gaseous Si(NH2)(OMe)3, name: aminotrimethoxysilane
functional: G0W0@ωB97X-D3(BJ)//ωB97X-D3(BJ)
remark: not checked against measurements
negative of the energy of occupied level 16 relative to vacuum, counted from the highest, degenerate levels grouped: 22.5 eV
negative of the energy of occupied level 17 relative to vacuum, counted from the highest, degenerate levels grouped: 26.9 eV
negative of the energy of occupied level 18 relative to vacuum, counted from the highest, degenerate levels grouped: 30.8 eV
negative of the energy of occupied level 19 relative to vacuum, counted from the highest, degenerate levels grouped: 31.7 eV

Pt2Al3 in No. 164
functional: RPBE on rescaled r²SCAN geometries
remark: not checked against measurements
bulk Sharvin conductance per unit area in the [11-20] direction at 300 K: 0.474 ×10¹⁵ S/m²

surface reaction Al(CH3)2F_ads → Al(CH3)F_ads + CH3_ads over Rh(100)
functional: harmonic transition-state theory on rev-vdW-DF2
remark: this method missed its lab check on barriers; no saddle, as the path falls straight to the products; a reactant or product has no intact minimum
log10 kb (s⁻¹ per site, unit coverages) at 300 °C: 2.2

amorphous indium zinc oxide with an atomic In:Zn ratio of 1:2, O atom (bonded to 1 In and 3 Zn; 3.52 Å from the defect) at an O vacancy (charge +2; the missing O was bonded to 1 In and 3 Zn; nearest metals Zn at 2.0 Å, Zn at 2.1 Å, Zn at 2.5 Å, In at 2.8 Å and In at 2.9 Å)
functional: LAK on r²SCAN geometries
remark: such values missed their lab check; a learned potential made the glass; includes a lasting rearrangement of the glass
¹⁷O quadrupolar coupling constant C_Q: -1.65 MHz

amorphous indium gallium oxide with an atomic In:Ga ratio of 1:2, O atom (neighbours Ga at 1.80 Å (which has 4 O), Ga at 1.83 Å (4 O), In at 2.22 Å (4 O); 3.0 Å from the defect) at an O vacancy (charge 0; the missing O was bonded to 1 In and 3 Ga; nearest metals In at 1.8 Å, Ga at 1.9 Å, Ga at 2.3 Å, Ga at 2.3 Å and Ga at 3.2 Å), 1 eV smearing, energy calibration from the experimental ZnO peak position
functional: r²SCAN with half a core hole
remark: not checked against measurements; a learned potential made the glass
cross section at the 1st of 4 maxima in the O K-edge NEXAFS spectrum: 0.75 Mb
σ_abs at O K-edge peak 2 of 4: 1.12 Mb
O K-edge absorption cross section at the 3rd of 4 peaks: 1.10 Mb
oxygen K-edge X-ray absorption cross section at peak 4 of 4: 0.52 Mb

ordered Hf0.5Zr0.5O2 in No. 7, defect pair of a lanthanum substitutional on hafnium and hydrogen in an interstitial position, polar orthorhombic phase, Hf and Zr in alternate (001) planes, charge -1, spin 1/2, about C1 symmetry, nucleus: O with 1 Hf at 2.10 Å, 2 Zr at 2.12 to 2.20 Å and 1 La at 2.50 Å, 2.2 Å from the atom with the most spin
functional: r²SCAN on HSE06 geometries
remark: this charge is never the stable one; in a test radical the isotropic part was over 25% off the all-electron value
Fermi contact hyperfine coupling a_iso of ¹⁷O: -11.0 MHz
electron–nuclear dipolar coupling constant T for ¹⁷O (A∥ = A_iso + 2T): -5.42 MHz

bilayer of α-In2Se3-type In2S3 (fourfold side down) on α-In2Se3-type In2S3 (fourfold side up) midway between AcBbA BcCaB and AcBbA CaAbC stacking, P⊥ = 8 GPa, sites bottom → top, anions uppercase
functional: rev-vdW-DF2
remark: not checked against measurements; a layer's own planes slip at some shifts, so it may keep its form only by symmetry
energy (enthalpy) relative to AcBbA BcCaB stacking: 92.81 meV per unit cell
interlayer gap Δz between the interfacial atomic planes: 2.419 angstrom

the reaction SiH2I2* → SiHI2* + H* on Si-terminated Mo3Si(110) precovered with 3.7 PF3 per nm², 1.35 nm² cell
functional: rev-vdW-DF2
remark: the layer rearranges into a higher form than its reference, and a lower one may exist; the saddle is mainly another motion than the bond's breaking
stretched Si-H bond length in the TS geometry (bond breaking): 1.69 angstrom
imaginary frequency of the transition state (magnitude, rigid slab): 21 cm^-1
net atomic Bader charges summed over the adsorbate in the transition state: -0.31 e
ZPE correction to the forward barrier: -0.01 eV

As monovacancy near the interface of Al2O3-capped, In-terminated InAs(001), 5.1 Å into the InAs from interface 1, the upper cation-terminated (001) face of InAs against Al2O3, at a site bonded to 4 In, Fermi level at the VBM of InAs, against grey As
functional: r²SCAN
remark: one site in one model; the defect moves or rebonds away from this site; not checked against measurements
E_f (q = -3): 4.95 eV

CuAl2 in I4/mcm, free-standing 0.57 nm thick (110) film, 5 atomic layers, both faces Al-terminated and cut 1.35 Å above the next Al layer, with 4.9 Cl atoms/nm² adsorbed in an ordered layer on the top face, 300 K, current along [001]
functional: PBEsol on rescaled r²SCAN geometries
remark: not checked against measurements
ballistic-limit G/W (chemical potential shift Δμ = +0.2 eV): 3.80 G₀/nm

Ge in hcp Ru at the symmetric tilt grain boundary with boundary plane (10-12) and rotation axis [1-210], one impurity atom per 0.69 nm²
functional: r²SCAN
remark: not checked against measurements
surface binding energy of the solute relative to a substitutional site in bulk Ru, negative for binding, at the most stable site on either fracture surface: -2.31 eV

conversion of 5 TiI4 and 32 SiHCl3 gas molecules into one formula unit of solid Ti5Si3 plus 9 SiCl4, 20 SiCl3I and 16 H2 in the gas phase
functional: RPBE//rev-vdW-DF2
remark: this method missed its lab check, putting depositions too far uphill
ΔE_elec of reaction: 7.31 eV
reaction free energy at 200 °C with each gas at 1 bar: 4.18 eV
reaction free energy at 300 °C with each gas at 1 bar: 3.66 eV
reaction free energy at 400 °C with each gas at 1 bar: 3.12 eV

α-cristobalite SiO2(101) at a hydroxyl coverage of 4.9 nm⁻² (one OH per silanol Si), reaction O-AlMe(OH)* + H2O → O-Al(OH)2* + CH4 (co-reactant's ligand exchange; following O-H* + AlMe3 → O-AlMe2* + CH4 and then O-AlMe2* + H2O → O-AlMe(OH)* + CH4; the grafted Al is bonded to one O and one OH of the surface), cell area 1.63 nm²
functional: HSE06-D3(BJ)//r²SCAN+rVV10
slab ε_LUMO referenced to the vacuum level (after the step, any evolved gas removed): -1.31 eV

rutile TiO2 in P42/mnm, Ga on Ti's site next to a vacancy of O, charge 0, spin 1/2, about C1 symmetry, nucleus: Ti with 6 O at 1.84 to 2.06 Å, 2.82 Å from the atom with the most spin
functional: DD-PBE0 on HSE06 geometries
remark: not checked against measurements; the defect's images may have set the spin's place
⁴⁷Ti quadrupolar coupling constant: 21.6 MHz

the aqueous cleavage of the In-As bond of In(OH)2(H2O)-AsH2 (a cluster model of InAs) by water, 3 further explicit waters, in pure water, hydrolysis
functional: ωB97M-V/SMD//B3LYP-D4
remark: this method missed its lab check; the metal has fewer neighbors than in many solids, so may react far more easily than its film; the metal may hold too few waters; ωB97M-V's barriers on metals are below measured ones
gas-phase electronic contribution to ΔG‡ at 25 °C: 149.5 kJ mol⁻¹
continuum solvation contribution to ΔG‡ at 25 °C: -32.0 kJ mol⁻¹
ΔZPE term of the free-energy barrier ΔG‡ at 25 °C: -15.0 kJ mol⁻¹
thermal enthalpy term ΔH‡_therm of the Gibbs energy of activation at 25 °C: -2.7 kJ mol⁻¹
entropic component of the activation free energy (−TΔS, 25 °C): 5.4 kJ mol⁻¹

bromellite (BeO), hydrogen in an interstitial position, net spin moment: 0 μB for charge +1, 1 μB for charge 0, metastable defect configuration for charge +1
functional: HISS
remark: one charge is never the lowest (negative U); such values missed their lab check
Franck–Condon shift dFC in charge state +1, from the geometry of charge state 0: 4.38 eV
Franck–Condon shift dFC in charge state 0, from the geometry of charge state +1: 4.29 eV